Q: What does PBE+D3(BJ) give for the AsGa2P(100) surface (space group Pmn21, No. 31) (film 5.9 angstroms in thickness) (remark: doubtful: it includes the strain energy of another functional's geometry)?
A: The surface energy is 0.87 J/m².

Q: What does revPBE give for the monoclinic O2Zr(001) surface (space group P21/c, No. 14) (film 5.2 angstroms in thickness) (remark: doubtful: it includes the strain energy of another functional's geometry)?
A: The surface energy is 0.83 J/m².
In experiments on O2Zr (monoclinic, P21/c), the mean surface energy is 1.9 J/m² (surface enthalpy, derived from experimental data).

Task: estimate the revTPSS result for the Cd2IP(11-20) surface (space group P3m1, No. 156) (film 4.3 angstroms in thickness) (remark: doubtful: it includes the strain energy of another functional's geometry).
Answer: surface energy 0.16 J/m²

Q: What does rigid-ion Morse (force field) give for the tetragonal GeO2(110) surface (film 9.4 angstroms in thickness)?
A: The surface energy is 1.97 J/m².

Task: estimate the LDA result for the monoclinic HfO2(010) surface (space group P21/c, No. 14) (film 10.4 angstroms in thickness).
Answer: surface energy 3.13 J/m²

Task: estimate the GGA-PBEsol result for the Co2GeSi(100) surface (space group C2/m, No. 12) (film 5.8 angstroms in thickness) (remark: doubtful: it includes the strain energy of another functional's geometry).
Answer: surface energy 2.05 J/m²

Task: estimate the PET-OMat-S (machine-learned potential) result for the BrKO3(11-20) surface (space group R3m, No. 160) (film 12.1 angstroms in thickness).
Answer: surface energy 0.10 J/m²

Task: estimate the GGA-PBEsol result for the Al4As2PSb(11-20) surface (space group R3m, No. 160) (film 8.1 angstroms in thickness).
Answer: surface energy 0.70 J/m²

Q: What does optB88-vdW give for the (001) surface plane of clausthalite (PbSe) (film 15.5 angstroms in thickness)?
A: The surface energy is 0.36 J/m².

Q: What does GGA-PBEsol give for the GeO4Si(001) surface (space group P21, No. 4) (film 7.0 angstroms in thickness)?
A: The surface energy is 1.57 J/m².

Task: estimate the GGA-PBEsol result for the CdSe2Zn(010) surface (space group Cm, No. 8) (film 10.3 angstroms in thickness).
Answer: surface energy 0.32 J/m²

Task: estimate the GGA-PBEsol result for the rock-salt SeSn(001) surface (film 6.0 angstroms in thickness) (remark: doubtful: it includes the strain energy of another functional's geometry).
Answer: surface energy 0.18 J/m²